Simulation summary

the (001) Sr(XeF2)3(PF6)2 surface (C2/m) (F termination above F (out of Xe2F), F2P, F, F, 2 F, 2 Xe (out of Xe2F), 2 F, Sr and 2 F, from the bulk band edges) was studied in r2SCAN+rVV10, where its ionization energy equals 10.77 eV.